First-principles data

1. In1 Se5 Sn1 Sr2 (space group #36), 119Sn nuclear gamma resonance (NGR) spectrum: r2SCAN+rVV10 Sn IS vs. CaSnO₃ or SnO₂ 2.79 mm/s, Mössbauer quadrupole splitting of tin 0.44 mm/s, electric field gradient (EFG) Vzz at tin nuclei -5.19 ×10²¹ V/m², electric field gradient asymmetry η at the tin nucleus 0.33
2. Cu1 Rh6 Ti5 (space group #71): r2SCAN meta-GGA density of states at the Fermi level 0.72 per eV per atom
3. Ga2 Ta2 V1 (space group #127): r2SCAN meta-GGA average volume of tantalum atoms by Bader partitioning 16.5 Å^3, average volume of vanadium atoms by Bader partitioning 12.7 Å^3, average volume of gallium atoms by Bader partitioning 16.4 Å^3
4. Mn4 Sn7 Tm4 (space group #139): r2SCAN meta-GGA mean atoms-in-molecules (AIM) charge on Tm 1.46 e, mean atoms-in-molecules (AIM) charge on Mn 0.35 e, mean atoms-in-molecules (AIM) charge on Sn -1.03 e
5. UNi2As2 (space group P4/nmm): r2SCAN meta-GGA occupied As 4s band center relative to the Fermi level -11.96 eV, As 4p PDOS per atom integrated over occupied states 3.6, occupied As 4p band center relative to the Fermi level -4.43 eV
6. Br5 F1 Hf1 Rb2 (space group #107): r2SCAN meta-GGA r2SCAN Eg w/o SOC 3.49 eV
7. S7 Sc3 Y2 (space group #12): r2SCAN meta-GGA real part of the relative permittivity at 633 nm 5.4, imaginary relative permittivity (2nk) at 633 nm 0.69
8. In1 Mg3 Pd3 (space group #166): r2SCAN meta-GGA reflectance at a wavelength of 450 nm 39 %, reflectance at a wavelength of 550 nm 74 %, reflectance at a wavelength of 633 nm 81 %, reflectance at a wavelength of 650 nm 82 %
9. Ir5 Pd1 Zr6 (space group #10): r2SCAN meta-GGA closest Zr–Ir contact distance 2.81 Å, closest Zr–Pd contact distance 2.87 Å
10. Al4 Cu4 Sr1 (space group #87): r2SCAN meta-GGA real part of the relative permittivity at 633 nm -2.7, imaginary relative permittivity (2nk) at 633 nm 29
11. K3 Li1 O4 Rh1 (space group #15): r2SCAN meta-GGA K 3p PDOS per atom integrated over occupied states 5.9, mean energy of the filled potassium 3p states measured from the valence band edge -12.82 eV, Rh 4d PDOS per atom integrated over occupied states 7.0, mean energy of the filled rhodium 4d states measured from the valence band edge -3.24 eV, O 2p PDOS per atom integrated over occupied states 5.1, mean energy of the filled oxygen 2p states measured from the valence band edge -2.01 eV
12. I4 Rb1 Tl3 (space group #65): r2SCAN+rVV10 closest Tl–I contact distance 3.47 Å, closest Rb–I contact distance 3.57 Å
13. In1 Ni3 Sn5 (space group #191): r2SCAN meta-GGA calculated fundamental gap including spin–orbit effects 0.00 eV
14. Ca5Bi3O12 (space group P-62m): r2SCAN meta-GGA stiffness matrix element C11 170 GPa, stiffness matrix element C12 68.1 GPa, stiffness matrix element C13 63.2 GPa, stiffness matrix element C33 238 GPa, stiffness matrix element C44 57.6 GPa
15. Au2 Se1 Y6 (space group #14): r2SCAN meta-GGA E_f -0.9 eV per atom
16. Al2 Mg1 Pt1 (space group #63): r2SCAN meta-GGA imaginary part of the dielectric constant due to interband transitions at 0.5 eV 56, imaginary part of the dielectric constant due to interband transitions at 0.75 eV 29, imaginary part of the dielectric constant due to interband transitions at 1 eV 25, imaginary part of the dielectric constant due to interband transitions at 1.25 eV 28, imaginary part of the dielectric constant due to interband transitions at 1.5 eV 20, imaginary part of the dielectric constant due to interband transitions at 2 eV 9.3